{"compound": "interstitial oxygen near the interface between amorphous Al2O3 and the underlying amorphous InGaZnO4", "system": "6.0 Å into the amorphous InGaZnO4 from interface 2, bonded to 2 O at charge +2, bonded to 1 Ga + 3 In + 1 Zn at charge -2, Fermi level at the VBM of amorphous InGaZnO4, against O2 molecules", "method": "DFT (r2SCAN)", "remark": "one site in one model; the defect moves or rebonds away from this site; not checked against measurements", "E^f (q = 0) [eV]": 0.92}
{"compound": "Zn_Si defect near the interface between amorphous SiO2 and the amorphous InGaZnO4 beneath it", "system": "2.3 Å into the amorphous SiO2 from interface 1, at a site bonded to 4 O, Fermi level at the VBM of amorphous InGaZnO4, against hcp Zn and Si", "method": "hybrid DFT (HSE06)", "remark": "one site in one model; a hybrid's energy for a metal is a doubtful reference; not checked against measurements", "E^f (q = -1) [eV]": 10.36, "E^f (q = -2) [eV]": 13.10}
{"compound": "atomic H on IrSi(011), Si termination, axis convention b < a < c, precovered by 2.5 Cl per nm²", "system": "1.57 nm² cell", "method": "RPBE//rev-vdW-DF2", "remark": "the same calculation in rev-vdW-DF2 missed its lab check on clean surfaces", "ΔE_form, H2(g) reference [eV]": -0.31, "weakening of adsorption relative to the clean surface (positive if weaker) [eV]": -0.08}
{"compound": "NH2NH on Rh(111) with 1.3 hfac nm⁻² preadsorbed", "system": "1.57 nm² cell, hfac: hexafluoroacetylacetonate", "method": "RPBE//rev-vdW-DF2", "remark": "the same calculation in rev-vdW-DF2 missed its lab check on clean surfaces", "E_f (vs. NH3(g), H2(g)) [eV]": 1.15}
{"compound": "NH2NH adsorbed on Ru(0001) precovered with 2.9 tmm per nm²", "system": "1.02 nm² cell, tmm: trimethylenemethane", "method": "RPBE//rev-vdW-DF2", "remark": "the same calculation in rev-vdW-DF2 missed its lab check on clean surfaces", "E_f (vs. NH3(g), H2(g)) [eV]": 2.52, "weakening of adsorption relative to the clean surface (positive if weaker) [eV]": 1.43}
{"compound": "Al(acac)Cl adsorbed on Al/Cu-terminated θ-CuAl2(101)", "system": "acac: acetylacetonate", "method": "r2SCAN+rVV10//rev-vdW-DF2", "remark": "the same calculation in rev-vdW-DF2 missed its lab check", "formation energy with Al(s), CH4(g), H2O(g), HCl(g) and H2(g) as reference species [eV]": 1.47}
{"compound": "CH3C(CH)O adsorbed on Al-terminated NiAl(100)", "method": "RPBE//rev-vdW-DF2", "remark": "the same calculation in rev-vdW-DF2 missed its lab check", "E_f [CH4(g)/H2O(g)/H2(g) reference] [eV]": 2.01}
{"compound": "Ga vacancy near the interface of Si3N4 on the polar faces of Al0.25Ga0.75N", "system": "5.8 Å into the Al0.25Ga0.75N from interface 1, the metal face, (0001), of Al0.25Ga0.75N against Si3N4, at a site bonded to 4 N, Fermi level at the VBM of Al0.25Ga0.75N, against α-Ga", "method": "hybrid DFT (HSE06)", "remark": "one site in one model; a broken-symmetry spin state; a hybrid's energy for a metal is a doubtful reference; not checked against measurements", "E^f (q = +1) [eV]": 6.87}
{"compound": "CCHCH2CHCCHC/Pt(111)", "method": "optB88-vdW//rev-vdW-DF2", "remark": "the same calculation in rev-vdW-DF2 missed its lab check", "E_f (vs. CH4(g), H2(g)) [eV]": 7.24}
{"compound": "N_O defect near the interface between amorphous Al2O3 and the amorphous InGa3Zn2O8 beneath it", "system": "1.1 Å into the amorphous InGa3Zn2O8 from interface 1, at a site bonded to 2 Ga + 1 In, Fermi level at the VBM of amorphous InGa3Zn2O8, against N2 molecules and O2 molecules", "method": "hybrid DFT (HSE06)", "remark": "one site in one model; includes a wider rearrangement of the stack; not converged with the cell's size; an unsure charge correction; not checked against measurements", "E^f (q = +5) [eV]": -5.54}
{"compound": "H_i near the HfO2/SiO2/Si0.75Ge0.25(001) interface (Si0.75Ge0.25 strained to Si)", "system": "3.7 Å into the Si0.75Ge0.25 from interface 1, the upper (001) face of Si0.75Ge0.25 against SiO2, bonded to 2 Si at charge +1, bonded to 1 Si at charge -1, Fermi level at the VBM of Si0.75Ge0.25, against H2 molecules", "method": "hybrid DFT (HSE06)", "remark": "one site in one model; not checked against measurements", "E^f (q = +1) [eV]": 1.02, "E^f (q = 0) [eV]": 1.56, "E^f (q = -1) [eV]": 2.11}
{"compound": "Al(CH3CH(CH2)CH3)3I adsorbed on Al/Cu-terminated η2-CuAl(001) (axes b < c < a)", "method": "rev-vdW-DF2", "remark": "this method missed its lab check", "ΔE_form (ref. Al(s), CH4(g), HI(g), H2(g)) [eV]": 4.68}
{"compound": "cyclic surface species [C(CH)CCHCHCH] on the Al termination of Ni2Al3(10-11)", "method": "optB88-vdW//rev-vdW-DF2", "remark": "the same calculation in rev-vdW-DF2 missed its lab check", "E_f (vs. CH4(g), H2(g)) [eV]": 6.03}
{"compound": "vacant Si site near the boundary between Si2N2O and a Si(001) substrate", "system": "2.3 Å into the Si from interface 1, at a site bonded to 4 Si, Fermi level at the VBM of Si, against Si", "method": "DFT (r2SCAN)", "remark": "one site in one model; a nearby site is lower; a lower state of another sort isn't counted; includes a wider rearrangement of the stack; not checked against measurements", "E^f (q = +1) [eV]": 2.61}
{"compound": "Ta(HI)NI3 adsorbate on an ε-TaN(10-11) slab with N termination", "method": "optB88-vdW//rev-vdW-DF2", "remark": "the same calculation in rev-vdW-DF2 missed its lab check; some starts fell apart, so it may be short-lived", "ΔE_form (ref. Ta(s), HI(g), NH3(g), H2(g)) [eV]": -8.13}
{"compound": "interstitial O near the SiO2/GaN(1-100) interface", "system": "0.6 Å into the amorphous SiO2 from interface 1, bonded to 2 Si at charge 0, Fermi level at the VBM of GaN, against O2 molecules", "method": "hybrid DFT (HSE06)", "remark": "one site in one model; the defect moves or rebonds away from this site; not checked against measurements", "E^f (q = 0) [eV]": -1.37}
{"compound": "CH3CH/Ir(100)", "method": "r2SCAN+rVV10//rev-vdW-DF2", "remark": "the same calculation in rev-vdW-DF2 missed its lab check", "E_f (vs. CH4(g), H2(g)) [eV]": 0.79}
{"compound": "CHCHCHCHCCC on O-precovered Mo(110) (10.7 O/nm²)", "system": "1.12 nm² cell", "method": "optB88-vdW//rev-vdW-DF2", "remark": "the same calculation in rev-vdW-DF2 missed its lab check on clean surfaces; the layer rearranges into a higher form than its reference, and a lower one may exist; the layer has a lower arrangement that the search missed", "E_f (vs. CH4(g), H2(g)) [eV]": 8.92, "weakening of adsorption relative to the clean surface (positive if weaker) [eV]": 3.07}
{"compound": "interstitial O near the interface of amorphous HfO2 on monolayer MoS2", "system": "0.1 Å into the monolayer MoS2 from interface 1, bonded to 1 S at charge 0, bonded to 1 H + 1 Hf at charge -2, Fermi level at the VBM of monolayer MoS2, against O2 molecules", "method": "HSE06+D3(BJ)", "remark": "one site in one model; the defect moves or rebonds away from this site; not checked against measurements", "E^f (q = -2) [eV]": 2.29}
{"compound": "interstitial O near the interface of amorphous HfO2 on amorphous SiO2", "system": "4.0 Å into the amorphous SiO2 from interface 1, bonded to 2 O at charge +2, bonded to 3 Hf at charge -2, Fermi level at the VBM of amorphous HfO2, against O2 molecules", "method": "HISS", "remark": "one site in one model; its depth differs with its charge; not checked against measurements", "E^f (q = +2) [eV]": -1.32, "E^f (q = +1) [eV]": -0.20}
{"compound": "O vacancy near the interface of amorphous SiO2 on monolayer MoS2", "system": "7.3 Å into the amorphous SiO2 from interface 2, at a site bonded to 2 Si, Fermi level at the VBM of monolayer MoS2, against O2 molecules", "method": "HISS", "remark": "one site in one model; not converged with the cell's size; not checked against measurements", "E^f (q = +2) [eV]": 5.61}
{"compound": "interstitial O near SiO2 on Si-strained Si0.75Ge0.25(001)", "system": "1.2 Å into the Si0.75Ge0.25 from interface 2, bonded to 2 Si at charge 0, Fermi level at the VBM of Si0.75Ge0.25, against O2 molecules", "method": "hybrid DFT (HSE06)", "remark": "one site in one model; not checked against measurements", "E^f (q = 0) [eV]": -3.58}
{"compound": "vacant Ge site near the boundary between HfO2 and a Ge(001) substrate", "system": "7.5 Å into the Ge from interface 1, the upper (001) face of Ge against HfO2, at a site bonded to 4 Ge, Fermi level at the VBM of Ge, against Ge", "method": "DFT (r2SCAN)", "remark": "one site in one model; not converged with the cell's size; an unsure charge correction; not checked against measurements", "E^f (q = -4) [eV]": 4.20}
{"compound": "chlorine interstitial defect in a-Ga-Zn-O, Ga/Zn = 1/5", "system": "at a site where it rests at charge -1 as a chloride ion, with Cl bonded to Zn at 2.35 Å, Zn at 2.47 Å, Fermi level at the conduction band minimum, against ½Cl2", "method": "HSE06 (relaxed in HSE06)", "remark": "a learned potential made the glass; not checked against measurements; one site in one model; includes a lasting rearrangement of the glass", "defect formation energy E^f[X^q] for q = -1 [eV]": -0.87}
{"compound": "In on Hf's site near the interface of amorphous HfO2 on amorphous InGaZn4O7", "system": "2.0 Å into the amorphous HfO2 from interface 2, at a site bonded to 8 O, Fermi level at the VBM of amorphous InGaZn4O7, against tetragonal In and hcp Hf", "method": "hybrid DFT (HSE06)", "remark": "one site in one model; not converged with the cell's size; a hybrid's energy for a metal is a doubtful reference; not checked against measurements", "E^f (q = -1) [eV]": 8.93}
{"compound": "interstitial H atom near the interface of a HfO2 layer on Si(001)", "system": "0.1 Å into the amorphous HfO2 from interface 2, the lower (001) face of Si against HfO2, bonded to 1 O at charge +1, bonded to 1 H at charge -1, Fermi level at the VBM of Si, against H2 molecules", "method": "DFT (r2SCAN)", "remark": "one site in one model; its depth differs with its charge; not checked against measurements", "E^f (q = +1) [eV]": -0.34}
{"compound": "NiCl/NiSi2(111) (Si termination, N(CH3)2 precoverage 3.5 nm⁻²)", "system": "1.15 nm² cell", "method": "rev-vdW-DF2", "remark": "this method missed its lab check on clean surfaces", "formation energy referenced to solid Ni and gas-phase HCl and H2 [eV]": -1.30, "weakening of adsorption relative to the clean surface (positive if weaker) [eV]": 0.05}
{"compound": "an O vacancy in amorphous Ga-Sn oxide (Ga:Sn = 1:1)", "system": "mean over sites, Fermi level at the conduction band minimum, against ½O2", "method": "DFT (r2SCAN)", "remark": "a learned potential made the glass; not checked against measurements; some of its traps are shallow in r2SCAN, and may ionise in a larger cell; at some sites another trap is over 1 eV lower", "defect formation energy E^f[X^q] for q = 0 [eV]": 3.38}
{"compound": "interstitial O in amorphous In-Ga-Zn oxide (In:Ga:Zn = 4:1:1)", "system": "at a site where it rests at charge 0 as a peroxide ion, with O bonded to In at 2.32 Å, In at 2.35 Å, Zn at 2.49 Å, and O bonded to In at 2.24 Å, In at 2.27 Å, In at 2.62 Å, Fermi level at the conduction band minimum, against ½O2", "method": "HSE06 (relaxed in HSE06)", "remark": "a learned potential made the glass; not checked against measurements, and a related check on crystals missed; one site in one model; includes a lasting rearrangement of the glass", "defect formation energy E^f[X^q] for q = -2 [eV]": -0.86}
{"compound": "interstitial Cl in amorphous In-Ga-Zn-O with an In:Ga:Zn atomic ratio of 3:2:1", "system": "at a site where it rests at charge -1 as a chloride ion, with Cl bonded to In at 2.60 Å, In at 2.85 Å, Fermi level at the conduction band minimum, against ½Cl2", "method": "HSE06 (relaxed in HSE06)", "remark": "a learned potential made the glass; not checked against measurements; one site in one model; includes a lasting rearrangement of the glass", "defect formation energy E^f[X^q] for q = -1 [eV]": -0.50}
{"compound": "F interstitial in amorphous InGaZnO4", "system": "at a site where it rests at charge -1 as a fluoride ion, with F bonded to Zn at 1.98 Å, Zn at 2.10 Å, Zn at 2.28 Å, Fermi level at the conduction band minimum, against ½F2", "method": "DFT (r2SCAN)", "remark": "a learned potential made the glass; not checked against measurements; one site in one model", "defect formation energy E^f[X^q] for q = -1 [eV]": -3.25}
{"compound": "nitrogen vacancy near the Si3N4/Si(111) interface", "system": "2.4 Å into the amorphous Si3N4 from interface 1, at a site bonded to 3 Si, Fermi level at the VBM of Si, against N2 molecules", "method": "hybrid DFT (HSE06)", "remark": "one site in one model; not checked against measurements", "E^f (q = +1) [eV]": 1.59, "E^f (q = 0) [eV]": 4.23}